Calculated properties

harmonic transition-state theory on optB88-vdW//rev-vdW-DF2 predicts that breakdown of HCOOH* into HCO* and OH* on an Mo(110) surface carrying a preadsorbed Br layer of 5.3 atoms per nm² (A = 1.12 nm²) (remark: the same calculation in rev-vdW-DF2 missed its lab check on clean surfaces' barriers; the layer rearranges into a higher form than its reference, and a lower one may exist; any barrier to entering the layer is left out) has a log10 of the reaction probability per collision from the gas (300 °C, if the layer doesn't block it) of 0.0. harmonic transition-state theory on rev-vdW-DF2 gives RuO4* → RuO3* + O* on Ru(10-15) precovered with 8.9 O/nm² (A = 1.35 nm²) (remark: this method missed its lab check on clean surfaces' barriers; the barrier may be too high, as the path starts above the reactants' lowest state; the layer rearranges into a higher form than its reference, and a lower one may exist; the search may have missed a lower arrangement of the layer; the saddle is mainly another motion than the bond's breaking; may be too fast, as any rise to the separated fragments isn't counted) a log10 of the reaction probability per collision from the gas (300 °C, if the layer doesn't block it) of 0.0.